Compound & Symmetry & Case & Method & Remark & Result & experiment \\
\hline
Ca2NiIn2O6 & I4/mmm & - & PBE+U & - & formation enthalpy -2.10 eV per atom & - \\
AgLiMnS$_2$ & I$\bar{4}$m2 & - & r²SCAN & not the ground state & N(E) within ~0.2 eV of E$_F$ 0.087 states/eV per atom; spin polarisation in the vicinity of the Fermi level 10.35 %; largest atomic spin magnetic moment 4.207 μB & - \\
Ta3NbO10 & Amm2 & +1.5% uniaxial strain along [100] & r2SCAN+SOC & - & calculated bandgap 3.10 eV & - \\
MoCr$_3$O$_8$ & P2/m & uniaxially strained by -1.6% along [001] & PBE & - & net magnetization 0.59 μ_B/atom & - \\
Mn2AsBr & P3m1 & under 4 GPa & rVV10 & - & density of states at the Fermi level 0.656 states/eV per atom; mean Fermi velocity ⟨v$_F$⟩ 1.830 10⁵ m/s; largest atomic spin magnetic moment 3.059 μB & - \\
ordered GaAs$_{0.5}$P$_{0.5}$ & Cm & uniaxially strained by +2% along [001] & PBEsol & - & calculated E$_g$^dir 0.890 eV & GaAs0.5P0.5 (alloy, F-43m): smallest direct gap = 2.04 eV (polycrystal, 1e+17 carriers per cm³, 300 K, electroreflectance) \\
TlGaBi$_2$ & P4/mmm & uniaxially strained by +0.8% along [100] & PBEsol & - & atomic volume 27.7 Å³/atom & - \\
ZrSi$_2$O$_6$ & C2 & uniaxially strained by +2% along [100] & PET-OMAD-S (machine-learned potential) & - & atomic volume 15.8 Å³/atom & - \\
IrCuAs2I2 & P21/c & at 4 GPa & LDA & - & atomic volume 19.9 Å³/atom & - \\
RbSnI3 & Pm-3m & - & r²SCAN & - & bulk modulus B 17 GPa & - \\
Sn5ZnO6 & Pmm2 & - & PBE+D3(BJ) & - & atomic volume 17.3 Å³/atom & - \\
hexagonal hafnium diboride & - & uniaxially strained by +1.5% along [0001] & r²SCAN & without LO-TO splitting & top zone-centre optical mode 828 cm^-1 & - \\
CoAg & R$\bar{3}$m & - & PBE & - & net magnetization 0.85 μ_B/atom & - \\
A15 vanadium-gallium & - & under +1.8% shear between [001] and [110] & PBE & - & net magnetization 0.18 μ_B/atom & - \\
strontium zirconate & P4mm & - & HSE06 & - & calculated E$_g$^dir 5.374 eV & - \\
PbGeO$_4$ & I4$_1$md & - & PBEsol & doubtful: it includes the strain energy of another functional's geometry & formation enthalpy -1.24 eV per atom & - \\